Simulation summary

C5H8Te3 in C2/c by optB88-vdW -> electron effective mass m* 0.94 m₀
Mg1 S1 Se3 Zn3 in P3m1, no. 156 by DFT-PBEsol -> electron effective mass m* 0.13 m₀
C<sub>18</sub>H<sub>4</sub>Cl<sub>4</sub>As<sub>4</sub>S<sub>4</sub> in P-1, no. 2, -3% uniaxial strain along [001] by rVV10 -> computed min. direct gap 0.754 eV
Al1 In2 P2 Sb1 in P-3m1, no. 164 by TASK -> mean density of states in a window of roughly ±0.2 eV centred on E<sub>F</sub> 0.316 states/eV per atom
Sc3Y2Ga2N7 in R3m, -2.4% biaxial strain in the (0001) plane by DFT (r2SCAN) -> average volume per atom 11.3 Å³ per atom
Zr-Ru-Cu-Al compound ZrRuCuAl in F-43m, no. 216 by DFT-PBEsol -> lowest optical phonon frequency at Γ (imaginary shown as negative) 134.3 cm-1
C4 Si2 Ti1 W1 in P3m1, no. 156, P3m1 order with 20% unlike pairs by PET-OMAD-S (machine-learned potential) -> average volume per atom 11.6 Å³ per atom
Hf5S2Se6Te2 in P3m1, +2.4% biaxial strain in the (0001) plane by r2SCAN+D3(BJ) -> average volume per atom 26.5 Å³ per atom
Cl5 K2 Mo1 O1 in I4mm, no. 107, -3% uniaxial strain along [100] by hybrid DFT (HSE06) -> computed electronic band gap 2.50 eV
Mo2 S4 Te2 Ti1 in P3m1, no. 156 by rev-vdW-DF2 -> E<sub>form</sub> -0.82 eV per atom
Ti4MoCu3 in P4/mmm by DFT (LDA) -> mean density of states in a window of roughly ±0.2 eV centred on E<sub>F</sub> 1.168 states/eV per atom, spin polarization near the Fermi level 0.07 %, maximum site-projected spin moment 0.592 μ_B
C3 Lu1 N6 Sc1 in Cm, no. 8 by DFT (r2SCAN) -> mean Lu-site bond distance (CN = 7) 2.362 Å